Mo substituting for Ag in orthorhombic AgCNS [Pnnm] (1 in 8) was studied in r²SCAN, where its net spin moment of the cell equals 3 μB and its largest spin moment on one atom equals 1.607 μB.
Within HSE, an Y_Au^{0} center (site 2 of 2) in Y-Rh-Au compound YRhAu2 [I-4m2] (periodic cell with 32 atoms) is found to have a density of states within about 0.4 eV of the Fermi level of 0.308 states/eV per atom.
A V_I^{0} center (site 2 of 2) in Cs2NbClI5 [I4mm] (relative to the pure elements, supercell of 36 atoms) was studied in r2SCAN+SOC (remark: doubtful: it includes the strain energy of another functional's geometry), where its formation energy equals 1.84 eV.
Within HSE, a (11-20) slab of Ru-Rh-Co-Al compound RuRhCoAl [P3m1] (5.4 Å thick) is found to have a density of states within about 0.2 eV of the Fermi level of 0.386 states/eV per atom, a spin polarisation near the Fermi level of 9.26 % and a largest spin moment on one atom of 2.359 μB.
The (11-20) surface of LaNiSb [P63/mmc] (4.4 Å film) was studied in WC (remark: doubtful: the gap is so narrow that the bands may be crossed or inverted), where its calculated band gap equals 0.10 eV.
Sc2MoSi2 (scandium molybdenum silicide) [P4/mbm] was studied in GGA-PBEsol (remark: without LO-TO splitting), where its highest zone-center phonon frequency equals 433 cm⁻¹.
A sheet of Hf2ZrS4Se2 [C2] (1 layer) was studied in r2SCAN+D3(BJ), where its formation energy equals -1.70 eV per atom.
the Ca-Y-Ag-Cu compound CaYAgCu [F-43m] was studied in r²SCAN, where its lattice constant a equals 7.127 Å.
Within v2-sregTM, YAuSi [P63mc] is found to have a density of states within about 0.4 eV of the Fermi level of 0.450 states/eV per atom.
A V_N^{0} center (site 2 of 2) in TaWN (tantalum tungsten nitride) [P31m] (periodic cell with 27 atoms) was studied in HSE12s, where its density of states within about 0.4 eV of the Fermi level equals 0.414 states/eV per atom.
Within DFT-LDA, a W_Nb center in Sr3Nb4O12 (strontium niobium oxide) [Im-3] (on 1 of 8 sublattice sites) (remark: doubtful: it includes the strain energy of another functional's geometry) is found to have a substitution energy of 1.56 eV.
Within r²SCAN, SrLaAgSe3 (strontium lanthanum silver selenide) [C2/m] is found to have a lattice constant a of 18.83 Å, a lattice constant b of 4.254 Å and a lattice constant c of 8.712 Å.
A neutral La vacancy (site 3 of 3) in La3Ti4O12 [Amm2] (38-atom cell) was studied in OFR2, where its density of states within about 0.4 eV of the Fermi level equals 0.438 states/eV per atom.
the (010) BeGeN2 surface [Pna21] (14.8 Å thick) was studied in SevenNet-l3i5 (machine-learned potential), where its surface energy equals 1.95 J/m².
Within r²SCAN, Hf2CoSb [P21/m] is found to have a lattice constant a of 5.609 Å, a lattice constant b of 3.733 Å, a lattice constant c of 7.688 Å, a density of 11.60 g/cm³, a mean distance to the nearest neighbour of 2.594 Å and a mean distance from Sb to its 9 nearest neighbours of 2.893 Å.
Within r²SCAN, a (100) slab of Cs2PdTe2 (cesium palladium telluride) [Immm] (4.1 Å thick) is found to have a surface energy of 0.41 J/m².
Within TM, a V_Hf^{0} center in MgHf2C (magnesium hafnium carbide) [P63/mmc] (relative to the pure elements, supercell of 32 atoms) (remark: doubtful: it includes the strain energy of another functional's geometry) is found to have a formation energy of 4.77 eV.
Within SevenNet-0 (machine-learned potential), SnSi2Ge3 [Cmc21] is found to have an elastic Debye temperature of 252.7 K.
Within r²SCAN, a neutral Cu-on-Al antisite (next to 12 Al) in CuAl7 [P1] (32-atom cell, Al-rich) is found to have a formation energy of -0.06 eV.
the (100) K2NiF4-type Ca2SiO4 surface (3.6 Å thick) was studied in GGA-PBEsol, where its ionization potential equals 4.49 eV.
Within PET-OMat-S (machine-learned potential), the Ti-Ta-Ni-Al compound Ti2TaNi2Al5 [P4/mbm] is found to have a formation energy of -0.41 eV per atom.
A Ge_Bi center in MnBi2S4 (manganese bismuth sulfide) [I41/amd] (on 1 of 8 sublattice sites) was studied in DD-r2SCANH (remark: doubtful), where its largest spin moment on one atom equals 4.296 μB.
Within WC, Na2PSe3 [Cmce] (remark: doubtful: it includes the strain energy of another functional's geometry) is found to have a formation energy of -0.70 eV per atom.
A v_W^{0} center in V-W compound V11W2 [R-3m] (52-atom host supercell, W-rich regime) was studied in HSE (remark: doubtful: it includes the strain energy of another functional's geometry), where its formation energy equals 6.54 eV.
KFeTi2O6 (potassium iron titanium oxide) [C2/c] was studied in LDA+U (remark: not the ground state), where its largest spin moment on one atom equals 4.080 μB.
Within r2SCAN+rVV10, YInO3 [Pnma] is found to have a mean electron effective mass of 0.39 electron masses.
Within HISS, a (001) slab of Pb2O3 (lead oxide) [P21/c] (10.8 Å thick) is found to have an ionization potential of 6.71 eV.
A (100) slab of CsNa2CuS2 (cesium sodium copper sulfide) [I4/mmm] (7.4 Å thick) was studied in r²SCAN (remark: doubtful: the cells may differ in a second way, such as a distortion that only some of them made, so their differences needn't come from the stated change), where its ionization potential equals 3.70 eV.
Within r2SCAN+D4, a Si_Ba^{0} center in trigonal BaSi2 (27-atom host supercell, Si-rich regime) (remark: doubtful: it includes the strain energy of another functional's geometry) is found to have a formation energy of 2.20 eV.
Within DFT-LDA, the (001) scheelite-type BaWO4 surface [I41/a] (6.3 Å thick) is found to have a calculated smallest direct gap of 4.508 eV.
A neutral Cu vacancy in Cu6BiO8 [Fm-3m] (30-atom cell, from the pure elements) was studied in GGA-PBEsol, where its formation energy equals 1.18 eV.
TiTaTe (titanium tantalum telluride) [P4/nmm] was studied in r2SCAN+D3(BJ), where its density of states within about 0.4 eV of the Fermi level equals 0.633 states/eV per atom.